Calculated properties

- CoNiGeSi (P21), (100) surface, 4.6 Å film: PBEsol work function 4.78 eV
- C15 SrAl2: r2SCAN density of states within about 0.4 eV of the Fermi level 0.466 states/eV per atom
- monoclinic ordered Cs1.5K4.5InAs3 (Pm): PET-OMat-S (machine-learned potential) bulk modulus 12 GPa
- (11-20) hexagonal ordered FeSe0.5Te0.5 surface (P-6m2), 5.8 Å thick film: PBEsol density of states within about 0.2 eV of the Fermi level 0.970 states/eV per atom, spin polarisation near the Fermi level -45.34 %, largest spin moment on one atom 1.621 μB
- (001) monoclinic YNbO4 surface (P2/c), 7.9 Å thick film: SevenNet-l3i5 (machine-learned potential) surface energy 0.78 J/m2
- (110) cubic MnFe surface (Pm-3m), 3.9 Å thick film: r2SCAN (remark: doubtful) work function 4.40 eV
- tetragonal SrGa4 (I4/mmm): PBEsol lattice constant a 4.403 Å; vs observed: a = 4.43, c = 10.71 Å (BaAl4 type)
- rhombohedral Tl3GaAl4 (R-3m): PBE (remark: doubtful: it includes the strain energy of another functional's geometry) energy of formation 0.29 eV/atom
- rhombohedral AgCuBr2 (R3m): PBE energy of formation -0.36 eV/atom
- (010) orthorhombic ordered Hf0.5Ti0.5C surface (Pmmn), 6.8 Å thick film: PBE work function 4.15 eV
- β-Ge3N4 (P63/m), neutral Ge vacancy, 28-atom cell, Ge-rich: SevenNet-0 (machine-learned potential) defect formation energy 8.53 eV
- CaPbTe2, thin (11-20)-oriented layer, ~9 Å thick ({110} of the parent cubic lattice): PBEsol lattice constant a 7.806 Å, lattice constant b 7.864 Å, mean distance to the nearest neighbour 3.048 Å, height between the outermost atoms 7.015 Å
- rhombohedral Pt3Se4S2 (R3), neutral S vacancy (V_S) (site 2 of 2), 36-atom host supercell, chemical potentials taken from the elemental phases: PBE+D3(BJ) defect formation energy 1.88 eV
- In6AlGaN8 (Pm): PET-MAD-S 1.6 (machine-learned potential) volume 14.3 Å³/atom
- Si2CO6 (C2), B substituting for C, 1 in 6: PBE net spin moment of the cell 1 μB, largest spin moment on one atom 0.196 μB
- (10-10) trigonal BaSr2O3 surface (P-3m1), 9.6 Å thick film: PBEsol ionization energy 2.66 eV